| compound | symmetry | system | functional | remark | tensile surface stress averaged over directions [N/m] |
|---|---|---|---|---|---|
| Er2Mg2Ru | I4/mmm | (103) surface, ending in Mg over Er | r2SCAN | - | 0.6 |
| Ba2Sr6Ca3 | R-3m | (01-12) surface, Ca termination above Sr | r2SCAN | - | 0.0 |
| Ca4MgTe5 | R-3m | (10-110) surface, Ca4MgTe5 termination above Ca4MgTe5 | r2SCAN+rVV10 | - | 0.8 |
| MgRhTeO6 | P-31c | (0001) surface, a half layer of Mg termination above 3 O | r2SCAN | - | -3.2 |
| La3MgBi5 | P63/mcm | (0001) surface, a half layer of MgBi2 termination above La3Bi3 | r2SCAN+rVV10 | - | 0.4 |
| Nd2TeS2 | P-3m1 | (10-10) surface, ending in half a plane of Te over NdS | r2SCAN+rVV10 | 4f levels left out | 0.4 |
| BaNiGe | Pnma | (100) surface, BaGe termination above Ni | r2SCAN | - | 0.0 |
| NdAuSn | P63/mmc | (21-30) surface, Au (out of AuSn) termination above Sn (out of AuSn) and 2 Nd | r2SCAN | - | 0.3 |
| BaSrSiS4 | P21/m | (10-1) surface, Sr termination above S | r2SCAN+rVV10 | - | 0.2 |
| Bi3GeS6 | Cmc21 | (110) surface, S termination above Bi | r2SCAN+rVV10 | - | 0.3 |
| Ti5TaO12 | C2/m | (010) surface, ending in 3 O over Ti5TaO6 | r2SCAN | - | 2.1 |
| TiBi2 | Fddd | (010) surface, a half layer of Ti2Bi2 termination above Bi | r2SCAN | - | 1.6 |